Computed values

Compound	Space group	System	Theory	Remark	Result
CaTaNO2	Imma	-	mBJ	-	hole effective mass (harmonic mean over directions) 0.486 m0
GaVO4	C2/m	with the lattice vectors of GaNbO4	r2SCAN	-	hole effective mass (harmonic mean over directions) 2.414 m0
Zn4SSe2Te	P-4m2	-	r2SCAN	-	hole effective mass (harmonic mean over directions) 0.306 m0
HgB2C8N8	P-3m1	at 0.5 GPa	r2SCAN+rVV10	doubtful	hole effective mass (harmonic mean over directions) 3.764 m0
NaLa2TaO6	P21/c	+3% shear strain between [010] and [001]	PBEsol	doubtful	hole effective mass (harmonic mean over directions) 2.980 m0
CaCu2S2	P-3m1	-	PBEsol	-	hole effective mass (harmonic mean over directions) 0.387 m0
Kr	P63/mmc	-	r2SCAN+D3(BJ)	-	hole effective mass (harmonic mean over directions) 2.257 m0
Na3TeF	Pm-3m	-	LMBJ	-	hole effective mass (harmonic mean over directions) 1.162 m0
CaB2O3F2	P31m	-	EV93	-	hole effective mass (harmonic mean over directions) 1.760 m0
Ag3PS4	Pmn21	under uniaxial strain of -2.4% in the [010] direction	PBEsol+D3	-	hole effective mass (harmonic mean over directions) 0.796 m0
CuSbSeTe	R-3m	-	rSCAN	-	hole effective mass (harmonic mean over directions) 0.435 m0
BaAl2HfO6	R32	-	PBEsol	-	hole effective mass (harmonic mean over directions) 1.041 m0
PbGe2SeTe2	Cm	-	r2SCAN	-	hole effective mass (harmonic mean over directions) 0.251 m0
AgAlSiO4	I-4	-	LDA	-	hole effective mass (harmonic mean over directions) 3.723 m0; polycrystalline shear modulus in the Voigt-Reuss-Hill approximation 28.41 GPa; aggregate Young's modulus Y (VRH) 77.38 GPa; elastic modulus C11 130.4 GPa; elastic modulus C12 63.67 GPa
C7H10O5	P21	1.5 GPa	HSE06+D3(BJ)	doubtful	hole effective mass (harmonic mean over directions) 5.800 m0
CaIn2S4	R3m	-	LDA	-	hole effective mass (harmonic mean over directions) 1.494 m0